Simulation summary

Crystal, Space group, Method, Result
V2NbTe6, C2/m, DFT-PBEsol, density 7.344 g/cm³; mean distance to the nearest neighbour 2.637 Å; lattice constant a 14.39 Å; lattice constant b 3.539 Å; lattice constant c 9.164 Å; β of the conventional cell 111.4 °
ordered Sn₀.₂₅Si₀.₂₅Ge₀.₅, "P3m1, no. 156", DFT-PBEsol, density 4.896 g/cm³; mean distance to the nearest neighbour 2.469 Å; lattice constant a 4.101 Å; lattice constant c 6.803 Å; mean distance from Si to its 4 nearest neighbours 2.462 Å; mean distance from Ge to its 4 nearest neighbours 2.527 Å
In2AlGa3N6, Cm, DFT-PBE, density 5.908 g/cm³; mean distance to the nearest neighbour 1.982 Å; lattice constant a 12.27 Å; lattice constant b 3.308 Å; lattice constant c 7.885 Å; β of the conventional cell 105.0 °
ordered Hf₀.₇₅Zr₀.₂₅Te₀.₂₅SSe₀.₇₅, "Cm, no. 8", r²SCAN+D3(BJ), density 6.243 g/cm³; mean distance to the nearest neighbour 2.604 Å; lattice constant a 25.62 Å; lattice constant b 3.714 Å; lattice constant c 6.437 Å; β of the conventional cell 103.6 °
ordered Ga₀.₈Al₀.₂As₀.₆P₀.₂Sb₀.₂, "Cm, no. 8", DFT-PBEsol, density 4.880 g/cm³; mean distance to the nearest neighbour 2.435 Å; lattice constant a 20.97 Å; lattice constant b 4.042 Å; lattice constant c 5.699 Å; β of the conventional cell 105.7 °
NaAgLi2S2, P-4m2, DFT-PBE, density 3.052 g/cm³; mean distance to the nearest neighbour 2.636 Å; mean distance from Na to its 4 nearest neighbours 2.664 Å; mean distance from Ag to its 4 nearest neighbours 2.622 Å
AuPt₇, "Fm3̄m, no. 225", DFT-r2SCAN, density 20.89 g/cm³; mean distance to the nearest neighbour 2.800 Å; lattice constant a 7.921 Å; mean distance from Pt to its 12 nearest neighbours 2.800 Å; mean distance from Au to its 12 nearest neighbours 2.800 Å
ordered Sc₀.₆In₀.₂Ga₀.₂N, "R3m, no. 160", DFT (LDA), density 5.996 g/cm³; mean distance to the nearest neighbour 2.195 Å; lattice constant a 3.148 Å; lattice constant c 37.70 Å; mean distance from In to its 6 nearest neighbours 2.274 Å; mean distance from Ga to its 6 nearest neighbours 2.157 Å
Cd₂Mg₄SSe₂Te₃, "Cm, no. 8", DFT-PBE, density 4.045 g/cm³; mean distance to the nearest neighbour 2.637 Å; lattice constant a 16.30 Å; lattice constant b 4.438 Å; lattice constant c 10.53 Å; β of the conventional cell 105.4 °
SnHfTi₂S₈, "C222, no. 21", DFT-PBE, density 3.786 g/cm³; mean distance to the nearest neighbour 2.420 Å; lattice constant a 7.054 Å; lattice constant b 11.52 Å; lattice constant c 7.012 Å; mean distance from Sn to its 6 nearest neighbours 2.540 Å
Ga₄Al₂In₂As₅N₃, "Pm, no. 6", DFT-r2SCAN, density 5.391 g/cm³; mean distance to the nearest neighbour 2.142 Å; lattice constant a 6.260 Å; lattice constant b 3.729 Å; lattice constant c 12.92 Å; β of the conventional cell 90.11 °
ordered Ge₂Sn₀.₅Si₀.₅N₄, "I4̄, no. 82", DFT-PBE, density 5.431 g/cm³; mean distance to the nearest neighbour 1.838 Å; lattice constant a 6.943 Å; lattice constant c 6.969 Å; mean distance from Si to its 4 nearest neighbours 1.800 Å; mean distance from Sn to its 4 nearest neighbours 2.000 Å